Calculated properties

- GeSCl2 [Pnna, No. 52]: r2SCAN+rVV10 C11 16.5 GPa, C12 -0.7 GPa, C13 1.4 GPa, C22 19.3 GPa, C23 8.1 GPa, C33 15.1 GPa
- YMgPd [P-62m, No. 189]: r²SCAN C11 98.1 GPa, C12 62.2 GPa, C13 67.5 GPa, C33 92.4 GPa, C44 22.2 GPa
- LaPS4 [I41/acd, No. 142]: r2SCAN+rVV10 C11 58.5 GPa, C12 26.0 GPa, C13 27.3 GPa, C33 83.2 GPa, C44 19.6 GPa, C66 15.8 GPa
- PbBiO(PO4) [P-1, No. 2]: r²SCAN C44 28.3 GPa, C55 37.2 GPa, C66 23.5 GPa, C14 -4.1 GPa, C15 -1.2 GPa, C16 9.0 GPa